First-principles data

rev-vdW-DF2 run on Ba2CuO4(0 0 1) surface in I4/mmm, tetragonal, 6.4 Å film finished: work function = 3.40 eV
HSE12s run on LaY4Al2(11-20) surface in R-3m, rhombohedral, 8.0 Å film finished: density of states within about 0.2 eV of the Fermi level = 1.097 states/eV per atom